Crystal	Symmetry	Case	Method	Remark	Result
BiCaBaF7	P21/c, no. 14	(12-1) surface plane	r2SCAN+rVV10	perhaps lowered by a distortion	γ_surf 0.54 J m⁻²
Ti4SnSb	I4mm	-	r2SCAN+DMFT at 600 K with a fixed double counting	-	proportion of states on the magnetic ions at the poorer edge of the DMFT band gap, defined as 0 if the gap is absent or set by a broad band 0.00 %
AlFeSi	I4mm, no. 107	-	DFT (r2SCAN)	-	ρ 5.08 g cm⁻³; energy relative to competing phases 39 meV/atom; E_coh 4.54 eV/atom; DOS at EF 0.18 per eV per atom
PbO	P4/nmm	-	r2SCANh	-	total magnetic moment per atom 0.00 μB/atom